First-principles data

At the vdW-DF3-opt2 level, BaCuSO (Pmmm) (+0.75% uniaxial strain along [001]) shows a density of states within about 0.2 eV of the Fermi level of 0.444 states/eV per atom, a mean Fermi velocity of 4.103 10⁵ m/s, an energy relative to the unstrained cell of 0.105 meV/atom and a uniaxial stress, positive in tension of 0.311 GPa.
According to PBEsol, HfMnC (P-62m) has a density of states within about 0.2 eV of the Fermi level of 0.521 states/eV per atom.
At the PBEsol level, PtRuY (Imma) shows a density of states within about 0.2 eV of the Fermi level of 0.727 states/eV per atom.
At the r2SCAN+D3(BJ)-ATM level, CHf2 (P-3m1) shows a density of states within about 0.2 eV of the Fermi level of 0.610 states/eV per atom and a mean Fermi velocity of 3.661 10⁵ m/s.
According to AM05, CrSi6V2 (C222) (+3% biaxial strain in the (100) plane) has a density of states within about 0.2 eV of the Fermi level of 0.637 states/eV per atom.
At the r2SCAN level, CoSn4 (P4/nbm) (+1% biaxial strain in the (001) plane, other dimensions held) (remark: doubtful) shows a density of states within about 0.2 eV of the Fermi level of 0.490 states/eV per atom and an energy relative to the unstrained cell of 2.670 meV/atom.
According to r2SCAN+rVV10, Si2C3 (R3m) (at 2 GPa) (remark: doubtful: the cell's symmetry or starting geometry may have kept it from a lower structure) has a density of states within about 0.2 eV of the Fermi level of 0.121 states/eV per atom.
According to PBEsol, Ge2Ta2Ti (P4/mbm) (+2.25% shear strain between [001] and [100]) has a density of states within about 0.2 eV of the Fermi level of 0.341 states/eV per atom, an energy relative to the unstrained cell of 3.435 meV/atom and a shear stress of 3.061 GPa.